Ca3AlO (Pm-3m) was studied in HSE06, where its energy of formation equals -1.28 eV/atom.
Within r²SCAN, rhombohedral cadmium cyanamide (R-3m) (under biaxial strain of +0.5% in the (0001) plane) is found to have an energy relative to the unstrained cell of 0.281 meV/atom and a mean in-plane stress, positive in tension of 0.671 GPa.
cubic Hf2MnRu (Fm-3m) (using the Ta2MnRu cell parameters) was studied in LDA, where its computed band gap equals 0.00 eV.
Within PET-OMat-S (machine-learned potential), HfTiNi2W2 (Imm2) is found to have a shear modulus (Hill average) of 64.93 GPa, a Young's modulus (Hill average) of 174.3 GPa, a highest zone-centre vibration of the computed cell of 296.2 cm⁻¹, a Poisson's ratio (Hill average) of 0.342, a longitudinal speed of sound in a polycrystal of 4.633 km/s and a transverse speed of sound in a polycrystal of 2.269 km/s.
cubic TiCu2Ga (Fm-3m) was studied in HSE06, where its computed band gap equals 0.00 eV.
Within SCAN, tetragonal W2GaSi3 (P4mm) is found to have a volume of 13.8 Å³/atom.
CsBa2F5 (I4/mmm) was studied in r²SCAN, where its lowest optical phonon at the zone centre (negative if imaginary) equals -68.56 cm⁻¹, its mean electronic relative permittivity equals 2.305, its long-wavelength refractive index (mean over directions) equals 1.518 and its birefringence (extraordinary less ordinary index) equals -0.019.
monoclinic Rb2V2Br3Cl3 (Pm) was studied in WC (remark: not the ground state; doubtful: it includes the strain energy of another functional's geometry), where its energy of formation equals -1.43 eV/atom.
Within PBEsol, trigonal K2RhO2F (P-3m1) is found to have a lowest optical phonon at the zone centre (negative if imaginary) of 102.7 cm⁻¹, a mean lattice thermal conductivity at 300 K of 10.77 W/(m K), a lattice thermal conductivity across the c axis at 300 K of 13.81 W/(m K), a lattice thermal conductivity along the c axis at 300 K of 4.681 W/(m K), a mean lattice thermal conductivity at 300 K with a single isotope of each element of 10.90 W/(m K) and a mean electronic relative permittivity of 5.176.
monoclinic PbSiO4 (P2/c) (using the SnSiO4 cell parameters) was studied in M05, where its computed smallest direct gap equals 4.429 eV.
Within r²SCAN, tetragonal CoPdNi2N (P4/mmm) (remark: not the ground state) is found to have a density of states within about 0.4 eV of the Fermi level of 1.004 states/eV per atom, a spin polarisation near the Fermi level of -22.73 % and a largest spin moment on one atom of 1.913 μB.
Within r²SCAN, monoclinic In7Sn3 (C2/m) is found to have a volume of 26.8 Å³/atom.
hexagonal KGaGe (P6_3/mmc) (using the KGaSi cell parameters) was studied in PBEsol (remark: without LO-TO splitting), where its top optical phonon equals 293 cm-1.
monoclinic ZnAsS3 (C2/m) (+1.5% biaxial strain parallel to (001), zero out-of-plane strain) was studied in PET-MAD-S 1.6+D3(BJ) (machine-learned potential), where its lowest optical phonon at the zone centre (negative if imaginary) equals 47.98 cm⁻¹.
Within HSE06, tetragonal platinum (I4/mmm) is found to have a density of states within about 0.2 eV of the Fermi level of 0.905 states/eV per atom and a mean Fermi velocity of 7.924 10⁵ m/s.
FeB-type hafnium monosilicide (strained +1.12% in shear between [010] and [100]) was studied in HSE12s, where its computed band gap equals 0.00 eV.